Relaxed structures from a DFT study of TiCp(OMe)3 adsorbed on hydroxylated α-Al2O3(0001), with 15.3 bridging OH per nm²

They can include metastable forms and reference structures, such as a clean host or a free molecule. Learned potentials proposed many of the starting structures, and made any amorphous part.

A slab (Al49C8H35O87Ti), relaxed in r2SCAN+rVV10 with the first 35 atoms held:
180
Lattice="12.5758 0 0 -6.2879 10.891 0 0 0 28" pbc="T T F"
Al 0.001 0 5
Al 8.085 1.556 5
Al 3.594 3.112 5
Al -0.897 4.668 5
Al 7.187 6.224 5
Al 2.696 7.78 5
Al -1.796 9.335 5
O 11.002 0.59 5.137
O 1.299 1.069 5.137
O 3.871 1.453 5.137
O 6.511 2.146 5.137
O 9.383 2.625 5.137
O -0.621 3.009 5.137
O 2.019 3.702 5.137
O 4.892 4.181 5.137
O 7.464 4.565 5.137
O -2.472 5.258 5.137
O 0.401 5.737 5.137
O 2.972 6.121 5.137
O 5.612 6.814 5.137
O -4.091 7.293 5.137
O -1.519 7.677 5.137
O 1.121 8.369 5.137
O 3.994 8.848 5.137
O 6.565 9.233 5.137
O -3.37 9.925 5.137
O -0.498 10.404 5.137
O 2.074 10.789 5.137
Al 5.391 1.038 6.002
Al 0.899 2.594 6.002
Al 8.984 4.149 6.002
Al 4.492 5.705 6.002
Al 0.001 7.261 6.002
Al -4.49 8.817 6.002
Al 3.594 10.373 6.002
Al 2.697 0.519 6.282
Al 10.779 2.076 6.281
Al 6.29 3.631 6.282
Al 1.798 5.186 6.279
Al -2.694 6.743 6.282
Al 5.39 8.298 6.28
Al 0.898 9.855 6.28
O 4.276 0.064 7.284
O 6.79 0.558 7.281
O 9.598 0.933 7.28
O -0.215 1.623 7.281
O 2.3 2.114 7.278
O 5.11 2.487 7.28
O 7.867 3.179 7.282
O 10.382 3.672 7.277
O 0.618 4.044 7.279
O 3.38 4.729 7.28
O 5.891 5.228 7.281
O 8.698 5.603 7.28
O -1.114 6.288 7.281
O 1.399 6.78 7.271
O 4.208 7.155 7.276
O 6.966 7.847 7.286
O -3.095 8.339 7.28
O -0.286 8.712 7.278
O 2.479 9.402 7.272
O 4.993 9.896 7.278
O -4.777 10.267 7.284
Al 2.694 7.78 8.134
Al -0.002 0.003 8.151
Al 8.087 1.557 8.16
Al 3.599 3.106 8.151
Al -0.896 4.665 8.153
Al 7.188 6.224 8.155
Al -1.797 9.332 8.156
Al 5.396 1.033 8.616
Al 0.9 2.595 8.61
Al 8.98 4.153 8.614
Al 4.491 5.7 8.61
Al -0.006 7.258 8.607
Al -4.499 8.823 8.617
Al 3.593 10.377 8.607
O 1.304 8.25 9.447
O 8.366 0.108 9.465
O 11.186 0.487 9.469
O 1.121 0.964 9.463
O 3.876 1.673 9.466
O 6.702 2.022 9.477
O 9.194 2.522 9.463
O -0.618 3.24 9.458
O 2.211 3.582 9.47
O 4.714 4.072 9.469
O 7.463 4.796 9.467
O -2.289 5.152 9.466
O 0.217 5.63 9.466
O 2.967 6.329 9.453
O 5.785 6.703 9.479
O 8.29 7.195 9.471
O -1.523 7.899 9.463
O 3.802 8.743 9.451
O 6.552 9.461 9.48
O -3.186 9.811 9.476
O -0.681 10.295 9.475
Al 2.705 0.515 10.388
Al 10.783 2.103 10.389
Al 6.305 3.623 10.386
Al 1.8 5.166 10.389
Al -2.7 6.745 10.383
Al 5.366 8.299 10.393
Al 0.906 9.845 10.389
Al -0.012 0.037 10.715
Al 8.089 1.551 10.741
Al 3.586 3.128 10.724
Al -0.913 4.697 10.728
Al 7.153 6.259 10.729
Al 2.656 7.755 10.682
Al -1.804 9.355 10.737
O 6.987 0.415 11.636
O 9.64 1.232 11.617
O -0.403 1.559 11.613
O 2.461 1.995 11.615
H 0.345 2.179 11.64
O 5.127 2.649 11.572
O 7.673 3.095 11.621
O -2.058 3.593 11.585
H 8.445 3.688 11.641
O 0.626 4.197 11.564
O 3.178 4.646 11.634
O 6.048 5.111 11.623
O 8.697 5.79 11.576
O -1.311 6.227 11.62
O 1.534 6.643 11.589
H -0.569 6.856 11.584
O 4.189 7.356 11.573
O 6.741 7.793 11.629
O -2.937 8.227 11.618
H 7.488 8.417 11.647
O -0.259 8.866 11.562
O 2.266 9.259 11.615
H 3.093 9.755 11.63
O 5.07 9.847 11.613
O -4.776 10.433 11.575
O -2.214 10.876 11.636
H 4.831 0.595 11.664
H 3.924 5.268 11.667
H 10.043 0.414 11.92
H 2.872 1.698 12.43
H -1.792 3.211 12.424
H 6.476 4.807 12.427
H 1.917 6.431 12.443
H -2.529 7.937 12.437
H 7.391 0.108 12.457
H 5.29 2.923 12.474
H 0.809 4.444 12.47
H 8.866 6.064 12.477
H 4.173 7.75 12.455
H 0.012 8.998 12.474
H 5.352 9.563 12.488
H -4.62 10.712 12.477
H 8.198 1.835 13.698
H -0.224 6.778 13.699
H 5.731 7.277 13.851
O 2.36 10.798 14.239
O 1.094 8.206 14.342
O 4.022 8.339 14.252
C 8.664 1.285 14.52
H 4.408 6.324 14.546
H 9.695 1.641 14.617
C 0.163 7.201 14.631
C 4.916 7.296 14.582
Ti 2.516 9.149 14.986
H 0.614 6.391 15.219
H -0.684 7.607 15.2
H 8.121 1.497 15.449
H 5.337 7.433 15.584
H 9.696 0.448 16.923
H 4.881 9.119 16.92
H 3.218 7.01 17.041
C 3.806 9.16 17.002
C 3.03 10.332 17.002
H 0.818 10.624 17.029
H 0.71 7.952 17.14
C 2.928 8.05 17.06
C 1.609 8.547 17.113
C 1.666 9.955 17.058

A slab (Al49C8H35O87Ti), relaxed in r2SCAN+rVV10 with the first 35 atoms held:
180
Lattice="12.5758 0 0 -6.2879 10.891 0 0 0 28" pbc="T T F"
Al 0.001 0 5
Al 8.085 1.556 5
Al 3.594 3.112 5
Al -0.897 4.668 5
Al 7.187 6.224 5
Al 2.696 7.78 5
Al -1.796 9.335 5
O 11.002 0.59 5.137
O 1.299 1.069 5.137
O 3.871 1.453 5.137
O 6.511 2.146 5.137
O 9.383 2.625 5.137
O -0.621 3.009 5.137
O 2.019 3.702 5.137
O 4.892 4.181 5.137
O 7.464 4.565 5.137
O -2.472 5.258 5.137
O 0.401 5.737 5.137
O 2.972 6.121 5.137
O 5.612 6.814 5.137
O -4.091 7.293 5.137
O -1.519 7.677 5.137
O 1.121 8.369 5.137
O 3.994 8.848 5.137
O 6.565 9.233 5.137
O -3.37 9.925 5.137
O -0.498 10.404 5.137
O 2.074 10.789 5.137
Al 5.391 1.038 6.002
Al 0.899 2.594 6.002
Al 8.984 4.149 6.002
Al 4.492 5.705 6.002
Al 0.001 7.261 6.002
Al -4.49 8.817 6.002
Al 3.594 10.373 6.002
Al 2.695 0.518 6.28
Al 10.78 2.075 6.282
Al 6.288 3.63 6.28
Al 1.797 5.187 6.281
Al -2.693 6.742 6.281
Al 5.389 8.3 6.282
Al 0.9 9.854 6.281
O 4.277 0.062 7.28
O 6.789 0.561 7.279
O 9.597 0.936 7.279
O -0.216 1.621 7.28
O 2.297 2.112 7.272
O 5.106 2.488 7.278
O 7.865 3.179 7.285
O 10.379 3.672 7.279
O 0.613 4.044 7.276
O 3.379 4.734 7.274
O 5.891 5.227 7.28
O 8.697 5.6 7.282
O -1.114 6.287 7.282
O 1.402 6.781 7.281
O 4.208 7.156 7.281
O 6.97 7.846 7.281
O -3.091 8.338 7.278
O -0.28 8.71 7.279
O 2.478 9.402 7.281
O 4.993 9.896 7.278
O -4.773 10.267 7.279
Al 3.59 3.111 8.137
Al 7.185 6.226 8.146
Al -1.791 9.33 8.149
Al 0.002 0 8.155
Al 8.086 1.555 8.154
Al -0.897 4.664 8.154
Al 2.698 7.781 8.162
Al 5.387 1.033 8.61
Al 0.894 2.591 8.611
Al 8.977 4.153 8.614
Al 4.489 5.706 8.61
Al 0.007 7.257 8.612
Al -4.491 8.822 8.609
Al 3.591 10.377 8.613
O 2.207 3.592 9.442
O 8.361 0.128 9.465
O 11.185 0.485 9.468
O 1.113 0.961 9.465
O 3.863 1.662 9.457
O 6.686 2.035 9.474
O 9.189 2.528 9.472
O -0.626 3.232 9.461
O 4.7 4.072 9.463
O 7.453 4.794 9.476
O -2.29 5.144 9.474
O 0.215 5.629 9.469
O 2.978 6.329 9.473
O 5.795 6.71 9.473
O 8.306 7.188 9.46
O -1.514 7.897 9.462
O 1.313 8.245 9.474
O 3.804 8.746 9.46
O 6.568 9.463 9.462
O -3.182 9.806 9.472
O -0.675 10.295 9.466
Al 2.695 0.5 10.403
Al 10.776 2.078 10.387
Al 6.272 3.631 10.386
Al 1.8 5.175 10.39
Al -2.687 6.74 10.38
Al 5.389 8.329 10.39
Al 0.918 9.845 10.383
Al -0.019 0.03 10.731
Al 8.052 1.589 10.729
Al 3.554 3.088 10.69
Al -0.907 4.686 10.731
Al 7.179 6.262 10.706
Al 2.7 7.776 10.747
Al -1.803 9.35 10.717
O 6.945 0.44 11.62
H 4.824 0.604 11.636
O 9.594 1.123 11.577
O -0.42 1.554 11.63
O 2.41 1.984 11.561
H 0.331 2.175 11.62
O 5.098 2.668 11.564
O 7.636 3.124 11.629
O -2.037 3.563 11.623
O 0.63 4.206 11.558
O 3.134 4.563 11.65
O 5.976 5.172 11.603
O 8.699 5.767 11.575
O -1.312 6.219 11.624
O 1.583 6.641 11.622
H -0.56 6.838 11.614
O 4.251 7.431 11.625
O 6.785 7.779 11.614
O -2.93 8.219 11.612
H 7.528 8.404 11.647
O -0.264 8.868 11.568
O 2.282 9.316 11.619
O 5.121 9.808 11.581
H 3.051 9.912 11.648
O -4.769 10.422 11.578
O -2.206 10.867 11.625
H 8.388 3.741 11.654
H 4.637 6.556 11.737
H 3.96 5.031 11.805
H 7.374 0.142 12.426
H -1.61 3.259 12.428
H -2.51 7.921 12.423
H 5.371 9.444 12.432
H 9.761 1.396 12.478
H 2.662 1.948 12.488
H 5.182 2.883 12.494
H 0.911 4.362 12.467
H 6.297 4.878 12.461
H 8.849 6.064 12.472
H 1.927 6.339 12.469
H -0.088 9.144 12.467
H -4.605 10.72 12.473
H 5.561 6.882 13.646
H -0.163 5.978 13.704
H 3.844 0.67 13.839
O 3.345 2.604 14.301
O 1.516 4.941 14.259
O 4.415 5.309 14.299
C 0.296 5.552 14.601
C 5.283 6.378 14.575
C 3.445 1.253 14.677
H 2.458 0.85 14.939
Ti 3.081 4.288 14.993
H -0.403 4.818 15.021
H 6.195 6.013 15.066
H 4.807 7.116 15.232
H 0.445 6.352 15.336
H 4.107 1.123 15.54
H 2.136 2.198 17.017
H 4.76 2.783 17.037
C 1.853 4.398 17.044
H 0.781 4.499 17.002
C 2.789 5.461 17.035
H 2.555 6.515 16.986
C 2.566 3.187 17.054
C 3.949 3.494 17.064
C 4.082 4.896 17.071
H 5.012 5.441 17.05
